DFT results

r2SCAN run on InGaZnO4 in the amorphous state, Zn atom (with a share of the trapped electrons; neighbours O at 1.94, 2.02 and 2.11 Å; nearest metal Ga at 2.58 Å; 1.56 Å from the defect) at an O vacancy holding one H (charge -1; as H on metal; the missing O was bonded to 1 In and 2 Ga; nearest metals Ga at 1.5 Å, Zn at 1.6 Å, Zn at 2.3 Å, Ga at 2.5 Å and Ga at 3.0 Å) (remark: not checked against measurements; a learned potential made the glass; metals trap two of the electrons, and in HSE06 such forms are almost never as stable as charge +1; without the cell's charged background, about 0.2 eV higher per unit of positive charge; with the core hole its sign may differ) finished: Zn 1s XPS binding energy shift (initial-state approximation) referenced to the mean of all Zn sites in the defect-free film = 0.49 eV, initial-state Zn 1s core-level binding energy shift relative to the same atom in the defect-free structure = 0.65 eV